DFT results

According to PBEsol, Ba2 Br1 K1 O6 (Fm-3m, no. 225) has an electron band mass of 0.60 m₀.
At the PBEsol+DMFT level, Heusler TaCo₂Al (+2% biaxial strain in the (110) plane) shows a highest long-lived on-site d-electron moment in the paramagnetic (PM) phase of 0.501 Bohr magnetons, a max. instantaneous d moment of 1.461 Bohr magnetons and a quasiparticle mass enhancement of 1.891.
According to PET-OMAD-S (machine-learned potential), Cu4ZnHgSn2Se6Te2 (Cm) (+3% uniaxial strain along [010]) has an E_strain of 3.589 meV/atom and a σ_uniaxial (tensile > 0) of 1.589 GPa.
At the r2SCAN+D3(BJ) level, C₂₀H₁₆Br₄FeS₈Se₈ (P-1, no. 2) (-0.8% biaxial strain in the (010) plane) shows a N(E) within ~0.4 eV of E_F of 0.110 states/eV per atom, a spin polarization ratio near the Fermi energy of -38.05 %, a maximum site-projected spin moment of 3.802 Bohr magnetons, an E_strain of 0.150 meV/atom and an avg. in-plane stress (+ = tension) of -0.183 GPa.
At the WC level, Sr2Ta2O7 (Cmcm) shows a theoretical energy band gap of 2.9 eV. In experiments on it, the band gap is 4.6 eV (powder).
At the PBEsol level, Hf2 N7 Ti3 W2 (R3m, no. 160) shows an average volume per atom of 10 Å3/atom.
According to PBEsol, Bi2 C4 O16 Rb6 S1 (Fd-3, no. 203) has a minimum optical phonon frequency ω_min at the Γ point (imaginary modes negative) of -172.7 1/cm.
At the vdW-DF3-opt2 level, Al3 Ru1 (P6₃/mmc, no. 194) (+2% biaxial strain in the (11-20) plane) (remark: doubtful: the average over energy may be far from the value at the Fermi level itself, and can even change the other way) shows a N(E) within ~0.2 eV of E_F of 0.255 states/eV per atom.
At the PBEsol level, Cs2KZrOF5 (I4mm) shows an average volume per atom of 20 Å3/atom.
At the LDA level, Br4 Cs2 I2 Ti1 (Immm, no. 71) shows an average volume per atom of 32 Å3/atom.
At the r2SCAN+D3(BJ) level, CSe2 (P42/mnm) (at 2 GPa, started as P41212) shows a H − H(P42/mnm) of -3.70 meV/atom.
At the PBEsol level, Al4 As3 Ga2 P3 (Pm, no. 6) (-1.5% biaxial strain in the (001) plane, other dimensions held) shows an electron band mass of 0.32 m₀.
According to PBEsol, Fe4CoNi3 (P4mm) (+2% biaxial strain in the (100) plane) has a unit-cell parameter c of 14.79 Å, a crystal density of 8.592 g/cc, a mean nearest-neighbour distance of 2.410 Å, a minimum distance from Co to its nearest neighbors of 2.410 Å, a maximum first-shell bond length around cobalt of 2.545 Å and an ε_⊥ (normal to the (100) plane) of -1.106 %.
According to r2SCANh, C₆H₁₄N₈NiO₂ (P2₁/c, no. 14) (at 8 GPa) has a theoretical energy band gap of 2.3 eV.
According to r²SCAN, Co3 Ge1 Hf3 Si2 (P-6, no. 174) (on the lattice of Ti3Co3GeSi2) has a N(E) within ~0.2 eV of E_F of 0.550 states/eV per atom.
At the PBEsol+SOC level, Co1 Ir1 Ru4 (P3m1, no. 156) shows a net spin moment of 0.2 μB per atom.
At the HSE06 level, Hg6 Se5 Te1 (P1, no. 1) shows a theoretical energy band gap of 1.0 eV.
At the HSE06 level, Ge1 O4 Ti1 (I-4, no. 82) shows a theoretical direct gap E_g,dir of 6.357 eV.
At the HSE06 level, Al2 Ga1 In5 N4 Sb4 (Pm, no. 6) shows a theoretical energy band gap of 0.0 eV.
According to PET-OMAD-S (machine-learned potential), Cu4 Ge1 Se8 Sn1 Zn2 (C2, no. 5) (at 0.5 GPa) has an average volume per atom of 22 Å3/atom.
At the HSE06 level, Ag2GeSSe2 (Cmc21) (+1.2% biaxial strain in the (001) plane) shows an average volume per atom of 25 Å3/atom.
At the HLE17 level, ordered TiS₀.₂Se₁.₈ (P3m1, no. 156) shows a N(E) within ~0.4 eV of E_F of 0.380 states/eV per atom.
At the PET-OMat-S (machine-learned potential) level, Cu1 Ga1 Se4 Sn1 (I-4, no. 82) (+1% biaxial strain in the (001) plane) shows an average volume per atom of 26 Å3/atom.
At the r2SCAN+SOC level, VAu3 (Pm-3m) shows a N(E) within ~0.2 eV of E_F of 0.770 states/eV per atom, a maximum site-projected spin moment of 2.667 Bohr magnetons and a max. abs. orbital moment on a single atom of 0.043 Bohr magnetons.
At the MS-PBEl level, Cs2 I6 Np1 (Fm-3m, no. 225) (remark: doubtful) shows a direction-averaged hole mass m_h (harmonic mean) of 3.341 m₀.
At the revTPSS level, Al3 Co2 Mn1 (I4/mmm, no. 139) shows a N(E) within ~0.4 eV of E_F of 0.608 states/eV per atom, a spin polarization ratio near the Fermi energy of -52.53 % and a maximum site-projected spin moment of 2.251 Bohr magnetons.
According to r²SCAN, LaCoAs (I41md) has a N(E) within ~0.2 eV of E_F of 0.995 states/eV per atom, a G_Hill of 39.98 GPa, a Young's modulus E in the Hill approximation of 106.7 GPa, a single-crystal elastic constant C11 of 152.8 GPa, a single-crystal elastic constant C12 of 77.14 GPa and a single-crystal elastic constant C13 of 84.38 GPa.
At the SevenNet-0 (machine-learned potential) level, Cu2 Ti1 (Cmcm, no. 63) (-0.75% uniaxial strain along [001]) shows an E_strain of 0.207 meV/atom and a σ_uniaxial (tensile > 0) of -0.665 GPa.
According to SOGGA, Cu1 Li1 Sn1 Te3 (P2₁/m, no. 11) has an average volume per atom of 25 Å3/atom.
According to HSE06, Ge1 Se1 Sn1 Te1 (R3m, no. 160) (-2% biaxial strain in the (10-10) plane) has an average volume per atom of 27 Å3/atom.
According to EAM (force field), Ta7Pt6 (R-3m) has a single-crystal elastic constant C44 of 31.71 GPa, a ν (Hill average) of 0.391, an aggregate compressional wave velocity V_P of 3.621 km s⁻¹, a transverse elastic wave velocity in the polycrystal of 1.535 km s⁻¹ and a Debye temperature Θ_D from the average sound velocity of 199.6 K.
According to r2SCAN+rVV10, Al1 Ge2 Ir3 Mo2 W1 (Pm, no. 6) has a N(E) within ~0.2 eV of E_F of 0.887 states/eV per atom.